DFT results

Within r2SCAN+rVV10, Co substituting for Sb in rhombohedral Sb2Te3 (R-3m) (1 in 14) is found to have an a-axis length of 4.245 Å, a c-axis length of 30.82 Å, an average distance from the impurity site to the 6 nearest atoms of 2.652 Å and a per-atom volume change ΔV/V_0 of -2.197 %.